DFT results

## TiN(001)/amorphous Al₂O₃/TiN(001), Ti atom (bonded to 5 N at 2.02 to 2.21 Å; 2.2 Å from the defect's centre; in the electrode's outer plane) at an O vacancy (2.2 Å into the amorphous Al2O3 from the electrode's outer plane) in a stack
PBEsol ΔSCF on r2SCAN geometries results
remark: atoms' shifts narrowly missed their lab check; one small model of the interface; the stack has a lower, rebuilt form
core-level Ti 2p3/2 binding energy (from the Fermi level, calibrated to one measured line): 455.59 eV
core-level Ti 2p binding-energy shift (relative to the mean line inside the electrode without the defect): -0.02 eV
initial-state part of the Ti 2p shift (relative to the mean line inside the electrode without the defect): 0.04 eV
final-state (screening) part of the Ti 2p shift (relative to the mean line inside the electrode without the defect): -0.06 eV

## pristine W(110), Ti atom (bonded to 4 Cl, and to 4 W of the surface) of intact adsorbed TiCl4, surface coverage 0.88 nm⁻²
RPBE ΔSCF on r2SCAN+rVV10 geometries results
remark: its lab check passed, but had no case like this; its calibration, in a metal, may not carry over; at best metastable, as a reacted form is lower; less sure for a transition metal in a compound
core-level Ti 2p3/2 binding energy (from the Fermi level, calibrated to one measured line): 454.40 eV

## hydroxylated anatase TiO₂(001) surface (4.7 terminal OH/nm²), surface Ti atom (bonded to 5 O, and to O of the adsorbate; 1.6 Å below the adsorbate-free surface's top heavy atom) beside intact adsorbed O3, surface coverage 0.78 nm⁻²
PBEsol ΔSCF on r2SCAN+rVV10 geometries results
remark: the real surface's full reconstruction is left out; its calibration, in a metal, may not carry over; less sure for a transition metal in a compound
core-level Ti 2p3/2 binding energy (from the vacuum level of the adsorbate-free surface, calibrated to one measured line): 463.03 eV

## pristine CoSi₂(111) terminated by a complete Si–Co–Si triple layer, Ti atom (bonded to 4 I, and to Co and 3 Si of the surface) of intact adsorbed TiI4, surface coverage 0.91 nm⁻²
RPBE ΔSCF on r2SCAN+rVV10 geometries results
remark: its lab check passed, but had no case like this; partly dissociated, with a bond stretched by over 18%; its calibration, in a metal, may not carry over; at best metastable, as a reacted form is lower; less sure for a transition metal in a compound
core-level Ti 2p3/2 binding energy (from the Fermi level, calibrated to one measured line): 454.77 eV

## bare, unpassivated (001) surface of the C54 polymorph of TiSi₂, surface Ti atom (bonded to 8 Si, and to Cl of the adsorbate; 0.1 Å above the adsorbate-free surface's top heavy atom; one of 2 alike) beside reacted SiCl2 (split into Si (on Si and Ti) and 2 × Cl (on Ti)), surface coverage 0.64 nm⁻²
PBEsol ΔSCF on r2SCAN+rVV10 geometries results
remark: its lab check passed, but had no case like this; the thin slab distorts; the surface is metastable, as it has a lower form; its calibration, in a metal, may not carry over; other products may be lower
core-level Ti 2p3/2 binding energy (from the Fermi level, calibrated to one measured line): 454.17 eV

## bare TiN(100), surface Ti atom (bonded to 5 N and H; 0.2 Å below the adsorbate-free surface's top heavy atom) beside the adsorbed product of the step Ta(NtBu)(NEt2)3 → Ta(NtBu)(NEt2)2* + NEt2*, coverage 0.86 per nm²
PBEsol ΔSCF on r2SCAN+rVV10 geometries results
remark: its lab check passed, but had no case like this; its calibration, in a metal, may not carry over; the product may have lower forms
core-level Ti 2p3/2 binding energy (from the Fermi level, calibrated to one measured line): 454.71 eV

## pristine Ir(111), Ti atom (in C6H18N3Ti; bonded to 3 N, and to 3 Ir of the surface) of the adsorbed product of the step Ti(NMe2)4 → Ti(NMe2)3* + NMe2*, surface coverage 0.98 nm⁻²
PBEsol ΔSCF on r2SCAN+rVV10 geometries results
remark: its lab check passed, but had no case like this; its calibration, in a metal, may not carry over; the product may have lower forms; less sure for a transition metal in a compound
core-level Ti 2p3/2 binding energy (from the Fermi level, calibrated to one measured line): 454.70 eV

## pristine Ti(0001), surface Ti atom (bonded to 2 H and 9 Ti, and to Si of the adsorbate; 0.2 Å above the adsorbate-free surface's top heavy atom) beside the adsorbed product of the step SiH4 → SiH3* + H*, surface coverage 0.84 nm⁻²
r2SCAN ΔSCF on r2SCAN+rVV10 geometries results
remark: its lab check passed, but had no case like this; the product may have lower forms
core-level Ti 2p3/2 binding energy (from the Fermi level, calibrated to one measured line): 453.72 eV
core-level Ti 2p3/2 binding-energy shift (relative to the substrate's own line): -0.01 eV
initial-state part of the Ti 2p3/2 shift (relative to the substrate's own line): 0.10 eV
final-state (screening) part of the Ti 2p3/2 shift (relative to the substrate's own line): -0.11 eV

## monoclinic HfO₂(001) sandwiched between Ti₃AlC(001) electrodes, Ti atom (bonded to 1 O at 2.03 Å, 1 H at 2.06 Å, 1 C at 2.13 Å and 3 Al at 2.71 to 3.05 Å; bonded to the added H; in the electrode's outer plane) at interstitial H (1.8 Å into the monoclinic HfO2(001) from the electrode's outer plane) in a stack
PBEsol ΔSCF on r2SCAN geometries results
remark: atoms' shifts narrowly missed their lab check; one small model of the interface; the stack's own moments are left out
core-level Ti 2p3/2 binding energy (from the Fermi level, calibrated to one measured line): 454.94 eV
core-level Ti 2p binding-energy shift (relative to the mean line inside the electrode without the defect): 0.36 eV
initial-state part of the Ti 2p shift (relative to the mean line inside the electrode without the defect): 0.49 eV
final-state (screening) part of the Ti 2p shift (relative to the mean line inside the electrode without the defect): -0.13 eV

## orthorhombic Hf0.5Zr0.5O2 between TiN(111) electrodes with 5.6 more O per nm², Ti atom (bonded to 3 N at 2.00 to 2.09 Å, 1 F at 2.12 Å and 1 O at 2.19 Å; bonded to the added F; in the electrode's outer plane that the polarization points away from) at interstitial F (2.1 Å into the orthorhombic Hf0.5Zr0.5O2 from the electrode's outer plane that the polarization points away from) in a stack
r2SCAN ΔSCF results
remark: atoms' shifts narrowly missed their lab check; one small model of the interface; the oxide has a head-to-head domain wall
core-level Ti 2p3/2 binding energy (from the Fermi level, calibrated to one measured line): 454.99 eV
core-level Ti 2p binding-energy shift (relative to the mean line inside the electrode without the defect): -0.16 eV